PBEsol on HSE06 geometries run on diamond cubic Si in Fd-3m, Ge on Si's site next to interstitial Fe, charge +1, spin 3/2, about Cs symmetry, nucleus: Ge with 4 Si at 2.39 to 2.43 Å and 1 Fe at 2.83 Å, part of the defect, 2.83 Å from the atom with the most spin finished: spin density integrated over the atom's Voronoi cell = -0.003 electrons
PBEsol on HSE06 geometries run on 4H-SiC in P6_3mc, W_Si center, 4H polytype, charge +1, spin 1/2, on the quasi-cubic site of Si, about Cs symmetry, nucleus: Si with 4 C at 1.87 to 1.91 Å, 3.06 Å from the atom with the most spin, mean of 2 alike finished: spin density integrated over the atom's Voronoi cell = 0.008 electrons